According to DFT (r2SCAN), B4NbTa2 (Immm) has an EPC constant λ of 0.354 and an electron mean free path at 300 K of 11.86 nm.
According to DFT-PBEsol, Al5IrNi2Ru2 (P4mm) (+3% uniaxial deformation along [100]) has an EPC constant λ of 0.280 and an electron mean free path at 300 K of 11.09 nm.
According to DFT (r2SCAN), NbVWZr (F-43m) has an EPC constant λ of 1.397 and an electron mean free path at 300 K of 1.646 nm.
According to DFT-PBEsol, Hf3TiN4 (Cmmm) has an EPC constant λ of 0.730 and an electron mean free path at 300 K of 4.544 nm.
According to DFT-PBEsol, Cu3Au-type InPt3 has an EPC constant λ of 0.396 and an electron mean free path at 300 K of 5.658 nm.
According to DFT (r2SCAN), CaCu5 (F-43m) (with the lattice vectors of LaCu5) has an EPC constant λ of 0.795 and an electron mean free path at 300 K of 3.924 nm.
According to DFT (r2SCAN), AgPd4Sr (F-43m) has an EPC constant λ of 0.295 and an electron mean free path at 300 K of 6.514 nm.
According to DFT-PBEsol, La2SiZn (Amm2) (with the lattice vectors of La2AlSi) has an EPC constant λ of 0.384 and an electron mean free path at 300 K of 3.638 nm.
According to DFT (r2SCAN), AgRuZn2 (Fm-3m) has an EPC constant λ of 0.103 and an electron mean free path at 300 K of 29.32 nm.
At the DFT (r2SCAN) level, Ag3MoRu3W (Amm2) shows an EPC constant λ of 0.451 and an electron mean free path at 300 K of 3.449 nm.
At the DFT-PBEsol level, TiW3 (Ama2) shows an EPC constant λ of 0.782 and an electron mean free path at 300 K of 1.988 nm.
According to DFT-PBEsol, CaF2-type NiSi2 has an EPC constant λ of 0.269 and an electron mean free path at 300 K of 13.46 nm.
At the DFT (r2SCAN) level, B2LaRhRu2 (Cmmm) (with the lattice vectors of YRu2RhB2) shows an EPC constant λ of 0.422 and an electron mean free path at 300 K of 6.527 nm.
At the DFT (r2SCAN) level, Si8TaW3 (Pmmm) shows an EPC constant λ of 0.223 and an electron mean free path at 300 K of 12.04 nm.
At the DFT (r2SCAN) level, AlHf2Si2 (Immm) shows an EPC constant λ of 0.408 and an electron mean free path at 300 K of 7.355 nm.
At the DFT (r2SCAN) level, ordered Ba0.75Sr0.25 (Fm-3m) shows an EPC constant λ of 0.301 and an electron mean free path at 300 K of 7.148 nm.
According to DFT (r2SCAN), Zr2Si (I4/mcm) (remark: doubtful: two programs disagree under PBEsol) has an EPC constant λ of 0.214.
According to DFT-PBEsol, AgAuCa2 (Fm-3m) has an EPC constant λ of 0.346 and an electron mean free path at 300 K of 9.102 nm.
At the DFT (r2SCAN) level, Al3Cu (Pmmn) shows an EPC constant λ of 0.321 and an electron mean free path at 300 K of 20.98 nm.
At the DFT (r2SCAN) level, Ir2Ru4TaW (C2/m) shows an EPC constant λ of 0.450 and an electron mean free path at 300 K of 7.149 nm.
According to DFT (r2SCAN), InPd7 (Fm-3m) has an EPC constant λ of 0.283 and an electron mean free path at 300 K of 7.245 nm.
At the DFT (r2SCAN) level, NbRh (P21/m) shows an EPC constant λ of 0.655 and an electron mean free path at 300 K of 5.034 nm.
At the DFT-PBEsol level, B2CaIr2 (Fddd) (with the lattice vectors of SrIr2B2) shows an EPC constant λ of 0.191 and an electron mean free path at 300 K of 12.22 nm.
At the DFT-PBEsol level, IrB (Pnma) shows an EPC constant λ of 0.150 and an electron mean free path at 300 K of 29.45 nm.
At the DFT (r2SCAN) level, PdSeTe (Pmn21) shows an EPC constant λ of 0.715 and an electron mean free path at 300 K of 3.946 nm.
According to DFT (r2SCAN), ordered Zr0.5Ti0.5MoN (Pm) has an EPC constant λ of 0.545 and an electron mean free path at 300 K of 3.694 nm.
According to DFT (r2SCAN), ordered TiSi0.5Ge1.5 (C2) has an EPC constant λ of 0.310 and an electron mean free path at 300 K of 11.00 nm.
According to DFT-PBEsol, La2Al3Ga (Pmm2) (on the lattice of La2Al3Si) has an EPC constant λ of 0.474 and an electron mean free path at 300 K of 4.482 nm.
According to DFT-PBEsol, GeZn (C2/m) has an EPC constant λ of 0.432 and an electron mean free path at 300 K of 11.26 nm.
At the DFT (r2SCAN) level, Ga2LiRu (Fm-3m) shows an EPC constant λ of 0.833 and an electron mean free path at 300 K of 4.159 nm.
According to DFT (r2SCAN), C54 Ge2Ti (Fddd) has an EPC constant λ of 0.294 and an electron mean free path at 300 K of 11.48 nm.
According to DFT-PBEsol, Al5Cu3 (Amm2) has an EPC constant λ of 0.384 and an electron mean free path at 300 K of 11.78 nm.